Formula & Space group & Theory & Result \\
\hline
YIrPO & P4/nmm & r2SCAN meta-GGA & nearest-neighbour Y–O distance 2.24 Å; nearest-neighbour Ir–P distance 2.36 Å \\
PtBr & R$\bar{3}$m & r2SCAN+rVV10 & number of 5d electrons per platinum atom in filled states 8.7; centroid of the occupied Pt 5d PDOS (E$_{VBM}$ = 0) -3.04 eV; number of 4p electrons per bromine atom in filled states 5.2; centroid of the occupied Br 4p PDOS (E$_{VBM}$ = 0) -4.21 eV \\
2-MnP4 & P-1 & r2SCAN shifted to the HSE06 gap & refractive index at 589 nm in a direction 27° from the a axis 4.07; refractive index at 589 nm in a direction 45° from the b axis 4.26; refractive index n for 589 nm light polarised at 7° to the c axis 4.53 \\
SrAgTe$_2$ & I4/mmm & r2SCAN+rVV10 & 400–700 nm absorption cross section per volume of a sphere in water in the small-particle limit 10 μm²/μm³; 700–1350 nm absorption cross section per volume of a sphere in water in the small-particle limit 17 μm²/μm³ \\
CoNi6Rh2 & C2/m & r2SCAN meta-GGA & modulus of elasticity in shear 100 GPa; elastic modulus 262 GPa; Poisson's ratio 0.30; mass per unit volume 9.97 g/cm^3; modulus of hydrostatic compression 223 GPa; universal anisotropy factor A$_U$ 1.2 \\
La$_2$Cu$_3$Zn$_2$ & Cmcm & r2SCAN meta-GGA & reflectivity for light of wavelength 450 nm 54 %; reflectivity for light of wavelength 550 nm 60 %; reflectivity for light of wavelength 633 nm 63 %; reflectivity for light of wavelength 650 nm 64 % \\
CoIr2 & Immm & r2SCAN meta-GGA & reflectivity for light of wavelength 450 nm 71 %; reflectivity for light of wavelength 550 nm 70 %; reflectivity for light of wavelength 633 nm 69 %; reflectivity for light of wavelength 650 nm 69 % \\
Sc6VBi2 & P-62m & r2SCAN meta-GGA & unscreened plasma frequency 1.49 eV; v$_F$,rms 1.83 ×10⁵ m/s; product of electrical resistivity ρ and carrier mean free path λ 44.5 ×10⁻¹⁶ Ω m²; ω$_p$,min 1.03 eV; highest plasma frequency ω$_p$ in any direction 2.12 eV; ρλ product along the best axis 22.9 ×10⁻¹⁶ Ω m² \\
Cu3AgZn2 & C2/m & r2SCAN meta-GGA & N(E$_F$) 0.25 per eV per atom \\
Ni$_2$IrSn & P4/mmm & r2SCAN meta-GGA & EFG V$_{zz}$ (Ni) 2.57 ×10²¹ V/m²; asymmetry parameter η of the Ni EFG tensor 0.50; Ni quadrupolar coupling magnitude 10.1 MHz; highest-frequency Ni NQR line 5.23 MHz; EFG V$_{zz}$ (Sn) 7.95 ×10²¹ V/m²; asymmetry parameter η of the Sn EFG tensor 0.00 \\
Ni$_9$Ge$_2$As & P4/mmm & r2SCAN meta-GGA & unscreened plasma frequency 2.42 eV; v$_F$,rms 2.65 ×10⁵ m/s; product of electrical resistivity ρ and carrier mean free path λ 23.5 ×10⁻¹⁶ Ω m²; ω$_p$,min 2.09 eV; highest plasma frequency ω$_p$ in any direction 2.57 eV; ρλ product along the best axis 21.0 ×10⁻¹⁶ Ω m² \\
InMoS$_2$ & P6$_3$/mmc & r2SCAN+rVV10 & reflectivity for light of wavelength 450 nm 38 %; reflectivity for light of wavelength 550 nm 36 %; reflectivity for light of wavelength 633 nm 32 %; reflectivity for light of wavelength 650 nm 30 % \\